Computed values

| Crystal | Space group | Case | Theory | Result | experiment |
|---|---|---|---|---|---|
| cubic pyrochlore calcium pyroniobate | - | point defect Sn<sub>Nb</sub>, 1/8 substitution | HSE06 | calculated widest DOS gap near the Fermi level E<sub>F</sub> 3.067 eV; calculated energy gap between occupied and unoccupied states 0.000 eV; M<sub>tot</sub> per cell 1 Bohr magnetons; maximum local spin moment 0.246 Bohr magnetons | undoped Ca2Nb2O7 (phase not stated): band gap 4.3 eV (powder) |
| Y<sub>6</sub>BSe<sub>3</sub>S<sub>2</sub> | C2/m | - | r2SCAN | minimum nearest-neighbour distance 2.591 Å | - |